Simulation summary

formula	symmetry	case	method	remark	result
monoclinic hafnia	-	O monovacancy, charge +1, spin 1/2, on the O site with 3 Hf at a mean 2.08 Å, about C1 symmetry, nucleus: Hf with 6 O at 2.03 to 2.22 Å, 3.44 Å from the atom with the most spin	DFT-HSE06	-	net spin on the atom (in its Voronoi cell) 0.187 electrons; net s spin on the atom (in its PAW sphere) 0.002 electrons; net p spin on the atom (in its PAW sphere) 0.005 electrons; net d spin on the atom (in its PAW sphere) 0.081 electrons
beta-silicon nitride	-	Fe dopant on a Si site, charge 0, spin 2, about Cs symmetry, nucleus: Si with 4 N at 1.73 Å, 3.05 Å from the atom with the most spin	DD-PBE0 on HSE06 geometries	the ground state is unsure	net spin on the atom (in its Voronoi cell) 0.012 electrons
Si (silicon)	-	substitutional Sn impurity neighboring interstitial N, charge 0, spin 1/2, about Cs symmetry, nucleus: Si with 4 Si at 2.33 to 2.36 Å, 3.75 Å from the atom with the most spin, mean of 2 alike	DD-PBE0 on HSE06 geometries	sensitive to the k-mesh	net spin on the atom (in its Voronoi cell) 0.029 electrons
4H-silicon carbide	-	W dopant on a Si site, 4H polytype, charge 0, spin 1, on the quasi-cubic site of Si, about C3v symmetry, nucleus: Si with 4 C at 1.87 to 1.89 Å, 3.13 Å from the atom with the most spin, mean of 6 alike	PBEsol on HSE06 geometries	-	net spin on the atom (in its Voronoi cell) 0.025 electrons
alpha-quartz silica	P3221, trigonal	As dopant on a Si site neighboring a C dopant on an O site, charge 0, spin 1/2, about C1 symmetry, nucleus: Si with 4 O at 1.60 to 1.64 Å, 2.81 Å from the atom with the most spin	r2SCAN on HSE06 geometries	-	net spin on the atom (in its Voronoi cell) 0.015 electrons